detailed balance with unit sticking on optB88-vdW//rev-vdW-DF2 gives surface-bound AlHBr2 on aluminum-terminated Al3Ta(110) (remark: the same calculation in rev-vdW-DF2 missed its lab check on binding energies) a log10 k_des (s⁻¹) at 200 °C of -6.3, a log10 k_des (s⁻¹) at 300 °C of -2.3 and a log10 k_des (s⁻¹) at 400 °C of 0.6.
detailed balance with unit sticking on optB88-vdW//rev-vdW-DF2 predicts that atomic Cl on the mixed Ni/Si-terminated NiSi(111) surface (remark: the same calculation in rev-vdW-DF2 missed its lab check on binding energies) has a log10 k_des (s⁻¹) at 200 °C of -26.0, a log10 k_des (s⁻¹) at 300 °C of -19.0 and a log10 k_des (s⁻¹) at 400 °C of -14.1.
detailed balance with unit sticking on rev-vdW-DF2 predicts that surface-bound MoOI on silicon-terminated Mo3Si(110) (remark: this method missed its lab check on binding energies) has a log10 k_des (s⁻¹) at 200 °C of -39.2, a log10 k_des (s⁻¹) at 300 °C of -29.1 and a log10 k_des (s⁻¹) at 400 °C of -22.1.
detailed balance with unit sticking on RPBE//rev-vdW-DF2 predicts that MoO2(acac)2 adsorbed on Mo(110) (acac: acetylacetonate) (remark: the same calculation in rev-vdW-DF2 missed its lab check on binding energies; some starts fell apart, so it may be short-lived) has a log10 k_des (s⁻¹) at 200 °C of -8.0, a log10 k_des (s⁻¹) at 300 °C of -2.9 and a log10 k_des (s⁻¹) at 400 °C of 0.7.
detailed balance with unit sticking on rev-vdW-DF2 gives CH3NH2 surface species on an MoSi2(112) slab (tetragonal, Si-terminated) (remark: this method missed its lab check on binding energies) a log10 k_des (s⁻¹) at 200 °C of 4.3, a log10 k_des (s⁻¹) at 300 °C of 6.3 and a log10 k_des (s⁻¹) at 400 °C of 7.8.
detailed balance with unit sticking on rev-vdW-DF2 gives Al(CH3CH(CH2)CH3)2(CH3CH(CH3)O) adsorbed on Al-terminated γ-TiAl(110) (remark: this method missed its lab check on binding energies; some starts fell apart, so it may be short-lived) a log10 k_des (s⁻¹) at 200 °C of -1.5, a log10 k_des (s⁻¹) at 300 °C of 2.2 and a log10 k_des (s⁻¹) at 400 °C of 4.8.
detailed balance with unit sticking on rev-vdW-DF2 gives CH3C(CH2)OH adsorbed on the Ru (0001) facet (remark: this method missed its lab check on binding energies) a log10 k_des (s⁻¹) at 200 °C of 1.6, a log10 k_des (s⁻¹) at 300 °C of 4.4 and a log10 k_des (s⁻¹) at 400 °C of 6.4.
detailed balance with unit sticking on r2SCAN+rVV10//rev-vdW-DF2 predicts that CH3CCH* on Al/Ir-terminated IrAl(110) (remark: the same calculation in rev-vdW-DF2 missed its lab check on binding energies) has a log10 k_des (s⁻¹) at 200 °C of -13.8, a log10 k_des (s⁻¹) at 300 °C of -8.3 and a log10 k_des (s⁻¹) at 400 °C of -4.5.
detailed balance with unit sticking on optB88-vdW//rev-vdW-DF2 gives NO adsorbed on Si-terminated NiSi2(111) (remark: the same calculation in rev-vdW-DF2 missed its lab check on binding energies; the surface itself rearranges) a log10 k_des (s⁻¹) at 200 °C of -1.0, a log10 k_des (s⁻¹) at 300 °C of 2.2 and a log10 k_des (s⁻¹) at 400 °C of 4.4.
detailed balance with unit sticking on optB88-vdW//rev-vdW-DF2 gives the cyclo-CH(CH2CH3)CH2CH2CH2CH2 adsorption structure on CoAl(110) with Al/Co surface termination (remark: the same calculation in rev-vdW-DF2 missed its lab check on binding energies) a log10 k_des (s⁻¹) at 200 °C of 8.6, a log10 k_des (s⁻¹) at 300 °C of 10.1 and a log10 k_des (s⁻¹) at 400 °C of 11.1.
detailed balance with unit sticking on optB88-vdW//rev-vdW-DF2 predicts that Al(Me-amd)I2 adsorption on the Al/Ni-terminated (110) surface of NiAl (Me-amd: N,N'-dimethylacetamidinate) (remark: the same calculation in rev-vdW-DF2 missed its lab check on binding energies; some starts fell apart, so it may be short-lived) has a log10 k_des (s⁻¹) at 200 °C of 2.0, a log10 k_des (s⁻¹) at 300 °C of 5.2 and a log10 k_des (s⁻¹) at 400 °C of 7.5.
detailed balance with unit sticking on RPBE//rev-vdW-DF2 predicts that NO adsorbed on Co/Si-terminated CoSi2(110) (remark: the same calculation in rev-vdW-DF2 missed its lab check on binding energies) has a log10 k_des (s⁻¹) at 200 °C of -2.1, a log10 k_des (s⁻¹) at 300 °C of 1.0 and a log10 k_des (s⁻¹) at 400 °C of 3.2.
detailed balance with unit sticking on r2SCAN+rVV10//rev-vdW-DF2 gives adsorbed SiBr3N(CH3)2 on the silicon-terminated (210) surface of TiSi (indexed with b < c < a) (remark: the same calculation in rev-vdW-DF2 missed its lab check on binding energies) a log10 k_des (s⁻¹) at 200 °C of 7.4, a log10 k_des (s⁻¹) at 300 °C of 9.2 and a log10 k_des (s⁻¹) at 400 °C of 10.4.
detailed balance with unit sticking on optB88-vdW//rev-vdW-DF2 gives CH3OH adsorbed on Ir(211) (remark: the same calculation in rev-vdW-DF2 missed its lab check on binding energies) a log10 k_des (s⁻¹) at 200 °C of 6.9, a log10 k_des (s⁻¹) at 300 °C of 8.4 and a log10 k_des (s⁻¹) at 400 °C of 9.5.
detailed balance with unit sticking on rev-vdW-DF2 predicts that SiCl2 adsorbed on Ru/Si-terminated CsCl-type RuSi(110) (remark: this method missed its lab check on binding energies) has a log10 k_des (s⁻¹) at 200 °C of -9.3, a log10 k_des (s⁻¹) at 300 °C of -4.8 and a log10 k_des (s⁻¹) at 400 °C of -1.6.
detailed balance with unit sticking on r2SCAN+rVV10//rev-vdW-DF2 gives adsorbed SiHBr3 on the silicon-terminated (210) surface of HfSi (indexed with b < c < a) (remark: the same calculation in rev-vdW-DF2 missed its lab check on binding energies; some starts fell apart, so it may be short-lived) a log10 k_des (s⁻¹) at 200 °C of -4.7, a log10 k_des (s⁻¹) at 300 °C of -1.0 and a log10 k_des (s⁻¹) at 400 °C of 1.5.
detailed balance with unit sticking on rev-vdW-DF2 predicts that SiI3N(C(CH3)(NCH3))(CH3) on the Ni-terminated δ-Ni2Si(100) surface (b < a < c) (remark: this method missed its lab check on binding energies; a lower, chelated state may have been missed; some starts fell apart, so it may be short-lived) has a log10 k_des (s⁻¹) at 200 °C of -0.3, a log10 k_des (s⁻¹) at 300 °C of 3.3 and a log10 k_des (s⁻¹) at 400 °C of 5.8.
detailed balance with unit sticking on r2SCAN+rVV10//rev-vdW-DF2 gives SiCl2F2 adsorbate on the silicon-terminated (111) face of TiSi2 in the C54 structure (remark: the same calculation in rev-vdW-DF2 missed its lab check on binding energies) a log10 k_des (s⁻¹) at 200 °C of 13.1, a log10 k_des (s⁻¹) at 300 °C of 13.5 and a log10 k_des (s⁻¹) at 400 °C of 13.8.
detailed balance with unit sticking on r2SCAN+rVV10//rev-vdW-DF2 predicts that H2O adsorbed on Al-terminated θ-CuAl2(001) (remark: the same calculation in rev-vdW-DF2 missed its lab check on binding energies) has a log10 k_des (s⁻¹) at 200 °C of 8.7, a log10 k_des (s⁻¹) at 300 °C of 9.9 and a log10 k_des (s⁻¹) at 400 °C of 10.6.
detailed balance with unit sticking on rev-vdW-DF2 gives Al(C2H5)2Cl* on Al/Rh-terminated RhAl(110) (remark: this method missed its lab check on binding energies) a log10 k_des (s⁻¹) at 200 °C of 0.2, a log10 k_des (s⁻¹) at 300 °C of 3.4 and a log10 k_des (s⁻¹) at 400 °C of 5.6.
detailed balance with unit sticking on r2SCAN+rVV10//rev-vdW-DF2 predicts that HCl adsorbed on the Rh (111) facet (remark: the same calculation in rev-vdW-DF2 missed its lab check on binding energies; the slab's lower magnetic state isn't used) has a log10 k_des (s⁻¹) at 200 °C of 9.4, a log10 k_des (s⁻¹) at 300 °C of 10.0 and a log10 k_des (s⁻¹) at 400 °C of 10.5.
detailed balance with unit sticking on rev-vdW-DF2 gives SiI3OC(CH3)(CHC(CH3)(O)) adsorbed on Si-terminated PtSi(011) (axes b < a < c) (remark: this method missed its lab check on binding energies; a lower, chelated state may have been missed) a log10 k_des (s⁻¹) at 200 °C of -8.8, a log10 k_des (s⁻¹) at 300 °C of -3.8 and a log10 k_des (s⁻¹) at 400 °C of -0.3.
detailed balance with unit sticking on RPBE//rev-vdW-DF2 predicts that AlH3 adsorbed on Cu(111) (remark: the same calculation in rev-vdW-DF2 missed its lab check on binding energies; some starts fell apart, so it may be short-lived) has a log10 k_des (s⁻¹) at 200 °C of 4.1, a log10 k_des (s⁻¹) at 300 °C of 6.1 and a log10 k_des (s⁻¹) at 400 °C of 7.6.
detailed balance with unit sticking on r2SCAN+rVV10//rev-vdW-DF2 gives surface-bound SiCl3OCH3 on silicon-terminated TaSi2(10-12) (remark: the same calculation in rev-vdW-DF2 missed its lab check on binding energies) a log10 k_des (s⁻¹) at 200 °C of 12.0, a log10 k_des (s⁻¹) at 300 °C of 12.8 and a log10 k_des (s⁻¹) at 400 °C of 13.3.